Formula, System, Theory, Remark, Result
gaseous SnMe2(tBu)⁻, "singlet, anion of: (tert-butyl)dimethyltin", ωB97X-D3(BJ), -, net Hirshfeld charge on the Sn atom -0.02 e; stockholder (Hirshfeld) charge on each methyl ligand -0.30 e; sum of Hirshfeld atomic charges over the CMe₃ group -0.38 e
gaseous Sn(dmamp)⁺, "singlet, cation of: (1-dimethylamino-2-methyl-2-propoxo)tin", ωB97X-D3(BJ), -, net Hirshfeld charge on the Sn atom 0.69 e; Hirshfeld charge on the 1-dimethylamino-2-methyl-2-propoxo ligand 0.31 e
gaseous SnMe3(SiCl3)⁺, "doublet, cation of: trimethyl(trichlorosilyl)tin", ωB97X-D3(BJ), -, net Hirshfeld charge on the Sn atom 0.57 e; stockholder (Hirshfeld) charge on each methyl ligand 0.01 e; Hirshfeld charge on the trichlorosilyl ligand 0.42 e; Hirshfeld atomic spin population of tin 0.25; Hirshfeld spin density on each methyl ligand 0.04; Hirshfeld spin population on the trichlorosilyl ligand 0.63
gaseous SnMeF⁺, "doublet, cation of: fluoro(methyl)tin", ωB97X-D3(BJ), -, net Hirshfeld charge on the Sn atom 0.97 e; Hirshfeld partial charge on the methyl (Me) ligand 0.26 e; net Hirshfeld charge on the F atom -0.24 e; Hirshfeld atomic spin population of tin 0.42; Hirshfeld spin population on CH₃ 0.53; Hirshfeld atomic spin population of fluorine 0.04
gaseous SnCl3(NEtMe)⁻, "doublet, anion of: trichloro(ethylmethylamido)tin", ωB97X-D3(BJ), -, net Hirshfeld charge on the Sn atom 0.40 e; Hirshfeld charge per Cl atom -0.35 e; sum of Hirshfeld atomic charges over the ethylmethylamido ligand -0.34 e; Hirshfeld atomic spin population of tin 0.43; minimum Hirshfeld spin population on any Cl atom 0.17; maximum Hirshfeld spin population on a single Cl atom 0.18
gaseous SnMe3(CF3), name: trimethyl(trifluoromethyl)tin, ωB97X-D3(BJ), -, net Hirshfeld charge on the Sn atom 0.51 e; stockholder (Hirshfeld) charge on each methyl ligand -0.09 e; Hirshfeld (stockholder) charge of the trifluoromethyl moiety -0.22 e
gaseous SnMe3Ph⁺, "doublet, cation of: trimethyl(phenyl)tin", ωB97X-D3(BJ), -, net Hirshfeld charge on the Sn atom 0.60 e; stockholder (Hirshfeld) charge on each methyl ligand -0.03 e; Hirshfeld charge on the phenyl ligand 0.49 e; Hirshfeld atomic spin population of tin 0.07; lowest net spin N_α − N_β on one Me ligand (Hirshfeld partitioning) -0.01; max. Hirshfeld spin population per Me ligand 0.03
gaseous SnH3(NEt2)⁻, "doublet, anion of: (diethylamido)trihydridotin", ωB97X-D3(BJ), the ion is at best metastable, net Hirshfeld charge on the Sn atom 0.01 e; algebraically smallest Hirshfeld (stockholder) charge on one hydrogen atom bound solely to the central tin -0.20 e; maximum partial charge (Hirshfeld) of any monatomic H ligand on the central Sn -0.15 e; NEt2 ligand charge (Hirshfeld) -0.50 e; Hirshfeld atomic spin population of tin 0.51; lowest net Hirshfeld spin on a single-atom hydrogen ligand of the tin center 0.00